Crystal	Symmetry	Method	Result
RbTaOCl₄	C2, monoclinic	r²SCAN+rVV10	hole effective mass at 4 degrees from the crystallographic a direction 1.2 mₑ; hole mass along the b-axis 5.0 mₑ; effective mass of holes at 4° to the ab-plane normal 5.4 mₑ
AlHf₃N₂	P6₃/mmc, hexagonal	r2SCAN	density of states at the Fermi level with spin-orbit coupling 0.30 per eV per atom; E_coh with spin-orbit coupling 6.62 eV atom⁻¹
Fr2KScF6	Fm-3m	r²SCAN shifted to the HSE06 gap + SOC	photon energy hν at the 10 per micron onset of direct absorption 8.90 eV; direct-transition absorption coefficient α(589 nm) 0.00 per μm; ideal solar cell efficiency for a 0.5 μm thick absorber with direct absorption only 0.0 %
Rb₂EuBr₅	Pnma, orthorhombic	r²SCAN+rVV10	Rb 4p electron count per atom (filled states) 6.0; occupied Rb 4p band centre relative to the VBM -8.90 eV; Eu 5d electron count per atom (filled states) 1.6; Eu 4f electron count per atom (filled states) 6.4; occupied Eu 4f band centre relative to the VBM -0.99 eV; Br 4p electron count per atom (filled states) 5.5
RbCaHgBr₅	C2/c, monoclinic	r²SCAN+rVV10	Rb 4p electron count per atom (filled states) 6.0; occupied Rb 4p band centre relative to the VBM -9.04 eV; Hg 5d electron count per atom (filled states) 10; occupied Hg 5d band centre relative to the VBM -5.39 eV; Br 4p electron count per atom (filled states) 5.7; occupied Br 4p band centre relative to the VBM -1.12 eV
hafnium tungstate	P-3m1, trigonal	r²SCAN+rVV10	Hf 5d electron count per atom (filled states) 1.6; occupied Hf 5d band centre relative to the VBM -3.28 eV; W 5d electron count per atom (filled states) 3.1; occupied W 5d band centre relative to the VBM -3.48 eV; O 2p electron count per atom (filled states) 4.8; occupied O 2p band centre relative to the VBM -1.96 eV
BaGaAsO	P6₃mc, hexagonal	r2SCAN	C11 108 GPa; C12 45.6 GPa; C13 34.1 GPa; C33 88.4 GPa; C44 31.7 GPa
Mg₂VAu₈	C2/m, monoclinic	r2SCAN	mean net atomic charge of Mg from Bader analysis 1.64 e; mean net atomic charge of V from Bader analysis 1.26 e; mean net atomic charge of Au from Bader analysis -0.57 e
La₃N₂S	P-3m1, trigonal	r2SCAN	average volume of lanthanum atoms by Bader partitioning 21.0 Å^3; average volume of nitrogen atoms by Bader partitioning 17.3 Å^3; average volume of sulfur atoms by Bader partitioning 27.0 Å^3
Ti₃Au₂Ga	P4/mmm, tetragonal	r2SCAN	net spin moment 0.1 μ_B/atom
Cu₃AsO₄	I-42m, tetragonal	r2SCAN	ε′(633 nm) 3.4; imaginary part of the dielectric function at 633 nm 3.4
AgSeF₅	Cc, monoclinic	r2SCAN	C46 0.3 GPa